| formula | symmetry | case | functional | result |
|---|---|---|---|---|
| CaMg30ZnO32 | P4/mmm | - | r2SCAN | nearest-neighbour bond length d(Mg–O) 2.01 Å; nearest-neighbour bond length d(Zn–O) 2.01 Å; nearest-neighbour bond length d(Ca–O) 2.21 Å |
| Zn4Ga3 | Immm | - | r2SCAN | unscreened free-carrier plasma energy ħω_p 11.25 eV; smallest principal value of unscreened ħω_p 10.92 eV; lowest plasmon frequency 13.33 eV; plasmonic figure of merit −ε′/ε″ at 633 nm 1.7; α_s (opaque sample) 10 %; light transmittance τ_v of a 10 nm layer 10 % |
| La2Ni4GaAl | P-3m1 | - | r2SCAN | unscreened free-carrier plasma energy ħω_p 4.41 eV; smallest principal value of unscreened ħω_p 3.39 eV; lowest plasmon frequency 12.55 eV; plasmonic figure of merit −ε′/ε″ at 633 nm 0.12; α_s (opaque sample) 41 %; light transmittance τ_v of a 10 nm layer 29 % |
| C26H28CoN6O8 | P-1 | - | r²SCAN+rVV10 shifted to the HSE06 gap | refractive index at 589 nm in a direction 27° from the b axis 1.59; n (λ = 589 nm, E at 35° to a) 1.77; RI at 589 nm (35° from the c axis) 1.92 |
| C12H14N2O6S | C2/c | - | r²SCAN+rVV10 | effective hole mass parallel to b 2.6 m₀; c-axis hole mass m_h,c 39 m₀ |
| ZnSnF6 | Fm-3m | - | r2SCAN | Bader partial charge averaged over Zn sites 1.60 e; Bader partial charge averaged over Sn sites 2.89 e; Bader partial charge averaged over F sites -0.75 e |
| La2RhGe3 | P6/mmm | - | r2SCAN | plasma energy 2.67 eV; r.m.s. Fermi speed 3.46 ×10⁵ m/s; product of electrical resistivity ρ and carrier mean free path λ 25.7 ×10⁻¹⁶ Ω m²; plasma frequency along the direction where it is lowest 2.40 eV; max. plasma freq. 3.13 eV; ρ_0λ along the best axis 18.5 ×10⁻¹⁶ Ω m² |
| AgBiCoF6 | P-31c | - | r²SCAN+U | DOS effective mass m_d* of the conduction band 1.3 m₀; conduction-band effective DOS at 300 K 3.8e+19 per cm³; energy separation to the next conduction band of the same spin 0.36 eV; hole effective mass 8.2 m₀; density-of-states mass m_d* for holes 8.6 m₀; effective valence band density of states (300 K) 6.3e+20 per cm³ |
| Ca2Pd4GaSb3 | P-4m2 | - | r2SCAN | Bader volume averaged over Ca sites 14.8 Å^3; Bader volume averaged over Pd sites 22.4 Å^3; Bader volume averaged over Ga sites 17.9 Å^3; Bader volume averaged over Sb sites 25.7 Å^3 |
| Pt5ZnTe | P4/mmm | - | r2SCAN | unscreened free-carrier plasma energy ħω_p 2.55 eV; smallest principal value of unscreened ħω_p 2.41 eV; lowest plasmon frequency 22.96 eV; plasmonic figure of merit −ε′/ε″ at 633 nm 0.50; α_s (opaque sample) 31 %; light transmittance τ_v of a 10 nm layer 15 % |
| Cs6OsP4 | P63mc | - | r²SCAN+rVV10 | electronic density of states at the Fermi level N(E_F) 0.29 per eV per atom |
| Cs2ReBr6 | Fm-3m | - | r²SCAN+rVV10 | Br quadrupolar coupling magnitude 239 MHz; position of the highest-frequency peak in the bromine NQR spectrum 120 MHz |
| Fe2InBr6Cl2 | P1 | - | HSE06 | computed smallest valence-to-conduction band separation at the same k-point 1.53 eV |
| RbLuMgSe3 | Cmcm | - | r²SCAN+rVV10 shifted to the HSE06 gap | zero-frequency electronic refractive index 2.21; ion-clamped dielectric constant 4.87; n at 589 nm 2.32; birefringence Δn at long wavelengths 0.098; birefringence at a wavelength of 589 nm 0.131; Abbe number V_d 15 |
| Na3InAs2 | P21/c | - | HSE06 | computed band-gap energy 0.84 eV |
| Hf2TlC | P63/mmc | - | r2SCAN | wavelength of the dip in R(λ) 720 nm; reflectance at the dip minimum 50 % |
| LaScZn | P4/nmm | - | r2SCAN | Bader volume averaged over La sites 29.1 Å^3; Bader volume averaged over Sc sites 14.4 Å^3; Bader volume averaged over Zn sites 35.1 Å^3 |
| Ba4InTaO8 | Cmmm | - | r2SCAN | electronic band gap at the r2SCAN level without SOC 3.90 eV |
| Na10O3Br4 | I4/mmm | - | r2SCAN | ab-plane hole mass 4.8 m₀ |
| LiFe(HPO3)2 | I-42d | - | r²SCAN+U | bulk modulus K 51 GPa |
| L21 CuAuZn2 | - | Au-197 Mossbauer data | r2SCAN | gold quadrupole splitting Δ 0.00 mm/s |
| ZrPtIn | P-62m | - | r2SCAN | 11 component of the elastic stiffness tensor in Voigt notation 247 GPa; 12 component of the elastic stiffness tensor in Voigt notation 117 GPa; 13 component of the elastic stiffness tensor in Voigt notation 119 GPa; 33 component of the elastic stiffness tensor in Voigt notation 188 GPa; 44 component of the elastic stiffness tensor in Voigt notation 81.7 GPa |
| SrAgSb2 | Pnma | - | r²SCAN+rVV10 | Bader partial charge averaged over Sr sites 1.39 e; Bader partial charge averaged over Ag sites -0.20 e; Bader partial charge averaged over Sb sites -0.59 e |
| VCrAs2 | Pmc21 | - | r2SCAN | shear modulus of elasticity 76.8 GPa; elastic modulus 181 GPa; Poisson coefficient 0.18; volumetric mass density 6.41 g cm⁻³; modulus of hydrostatic compression 94.7 GPa; universal anisotropy 0.62 |
| RbSrPO4 | Pnma | - | r2SCAN | Sr quadrupolar coupling magnitude 38.4 MHz; position of the highest-frequency peak in the strontium NQR spectrum 6.11 MHz; electric field gradient V_zz at P -0.53 ×10²¹ V/m²; phosphorus electric field gradient (EFG) asymmetry parameter 0.38 |
| BaCo2Al5 | Immm | - | r2SCAN | electric field gradient V_zz at Ba -8.45 ×10²¹ V/m²; barium electric field gradient (EFG) asymmetry parameter 0.57; Ba quadrupolar coupling magnitude 48.2 MHz; position of the highest-frequency peak in the barium NQR spectrum 25.4 MHz; electric field gradient V_zz at Co 1.92 ×10²¹ V/m²; cobalt electric field gradient (EFG) asymmetry parameter 0.09 |
| Cm2Ta2O7Cl2 | C2/m | - | r2SCAN | conduction-band effective mass along b 1.2 m₀; m_e*[001] 6.9 m₀; effective electron mass along a* 47 m₀ |
| C8H7N3OS | P21/c | - | r²SCAN+rVV10 | Bader partial charge averaged over C sites 0.52 e; Bader partial charge averaged over H sites 0.09 e; Bader partial charge averaged over O sites -1.22 e; Bader partial charge averaged over N sites -1.28 e; Bader partial charge averaged over S sites 0.30 e |
| CsMn4Cl9 | I41/a | - | r²SCAN+U+rVV10 | heat of formation -1.76 eV per atom |
| YSc2In | P4/mmm | - | r2SCAN | electronic density of states at the Fermi level N(E_F) 0.81 per eV per atom |
| Hf4Se | I-42d | - | r2SCAN | shear modulus of elasticity 53.8 GPa; elastic modulus 141 GPa; Poisson coefficient 0.31; volumetric mass density 12.4 g cm⁻³; modulus of hydrostatic compression 121 GPa; universal anisotropy 0.43 |
| LiYNpS4 | Imma | - | r²SCAN+rVV10 | atomic volume 24.9 Å^3/atom |